{"formula": "Y2PdZnAl4", "sg": "Amm2", "xc": "DFT-r2SCAN", "mean density of states in a window of roughly ±0.2 eV centred on E_F [states/eV per atom]": 0.325}